{"formula": "RhPt6Ge", "sg": "Fmmm", "xc": "DFT (r2SCAN)", "σ_abs/V for a small spherical nanoparticle in water at λ = 400–700 nm [μm²/μm³]": 12, "σ_abs/V for a small spherical nanoparticle in water at λ = 700–1350 nm [μm²/μm³]": 2.4}
{"formula": "ScIrCuIn", "sg": "F-43m", "xc": "DFT (r2SCAN)", "σ_abs/V for a small spherical nanoparticle in water at λ = 400–700 nm [μm²/μm³]": 16, "σ_abs/V for a small spherical nanoparticle in water at λ = 700–1350 nm [μm²/μm³]": 7.9}
{"formula": "La4IrTeSe2", "sg": "P2/m", "xc": "r²SCAN+rVV10", "σ_abs/V for a small spherical nanoparticle in water at λ = 400–700 nm [μm²/μm³]": 8.8, "σ_abs/V for a small spherical nanoparticle in water at λ = 700–1350 nm [μm²/μm³]": 12}
{"formula": "HfZrMnFe", "sg": "F-43m", "xc": "DFT (r2SCAN)", "σ_abs/V for a small spherical nanoparticle in water at λ = 400–700 nm [μm²/μm³]": 17, "σ_abs/V for a small spherical nanoparticle in water at λ = 700–1350 nm [μm²/μm³]": 8.0}
{"formula": "TbRh2Ge2", "sg": "I4/mmm", "xc": "DFT (r2SCAN)", "σ_abs/V for a small spherical nanoparticle in water at λ = 400–700 nm [μm²/μm³]": 19, "σ_abs/V for a small spherical nanoparticle in water at λ = 700–1350 nm [μm²/μm³]": 5.4}
{"formula": "CaPt3Ga2", "sg": "P6/mmm", "xc": "DFT (r2SCAN)", "σ_abs/V for a small spherical nanoparticle in water at λ = 400–700 nm [μm²/μm³]": 22, "σ_abs/V for a small spherical nanoparticle in water at λ = 700–1350 nm [μm²/μm³]": 4.1}
{"formula": "BaAu5", "sg": "P6/mmm", "xc": "DFT (r2SCAN)", "σ_abs/V for a small spherical nanoparticle in water at λ = 400–700 nm [μm²/μm³]": 28, "σ_abs/V for a small spherical nanoparticle in water at λ = 700–1350 nm [μm²/μm³]": 6.6}
{"formula": "Pd2Au6Sn", "sg": "P42/mnm", "xc": "DFT (r2SCAN)", "σ_abs/V for a small spherical nanoparticle in water at λ = 400–700 nm [μm²/μm³]": 24, "σ_abs/V for a small spherical nanoparticle in water at λ = 700–1350 nm [μm²/μm³]": 3.6}
{"formula": "CuGa5", "sg": "P21/m", "xc": "DFT (r2SCAN)", "σ_abs/V for a small spherical nanoparticle in water at λ = 400–700 nm [μm²/μm³]": 7.2, "σ_abs/V for a small spherical nanoparticle in water at λ = 700–1350 nm [μm²/μm³]": 2.6}
{"formula": "DyFe2B2", "sg": "I4/mmm", "xc": "DFT (r2SCAN)", "σ_abs/V for a small spherical nanoparticle in water at λ = 400–700 nm [μm²/μm³]": 14, "σ_abs/V for a small spherical nanoparticle in water at λ = 700–1350 nm [μm²/μm³]": 5.8}
{"formula": "MnPt5Bi", "sg": "P4/mmm", "xc": "DFT (r2SCAN)", "σ_abs/V for a small spherical nanoparticle in water at λ = 400–700 nm [μm²/μm³]": 12, "σ_abs/V for a small spherical nanoparticle in water at λ = 700–1350 nm [μm²/μm³]": 3.2}
{"formula": "Ba4Ag2Au5", "sg": "P2/m", "xc": "DFT (r2SCAN)", "σ_abs/V for a small spherical nanoparticle in water at λ = 400–700 nm [μm²/μm³]": 26, "σ_abs/V for a small spherical nanoparticle in water at λ = 700–1350 nm [μm²/μm³]": 9.6}
{"formula": "BaPd6In12", "sg": "R-3m", "xc": "DFT (r2SCAN)", "σ_abs/V for a small spherical nanoparticle in water at λ = 400–700 nm [μm²/μm³]": 16, "σ_abs/V for a small spherical nanoparticle in water at λ = 700–1350 nm [μm²/μm³]": 3.5}
{"formula": "SrCoZn3", "sg": "Pm-3m", "xc": "DFT (r2SCAN)", "σ_abs/V for a small spherical nanoparticle in water at λ = 400–700 nm [μm²/μm³]": 19, "σ_abs/V for a small spherical nanoparticle in water at λ = 700–1350 nm [μm²/μm³]": 6.3}
{"formula": "Sc3Cu9Ga2", "sg": "Immm", "xc": "DFT (r2SCAN)", "σ_abs/V for a small spherical nanoparticle in water at λ = 400–700 nm [μm²/μm³]": 23, "σ_abs/V for a small spherical nanoparticle in water at λ = 700–1350 nm [μm²/μm³]": 4.0}
{"formula": "Ba2AgAuBi2", "sg": "P-6m2", "xc": "r²SCAN+rVV10", "σ_abs/V for a small spherical nanoparticle in water at λ = 400–700 nm [μm²/μm³]": 15, "σ_abs/V for a small spherical nanoparticle in water at λ = 700–1350 nm [μm²/μm³]": 2.0}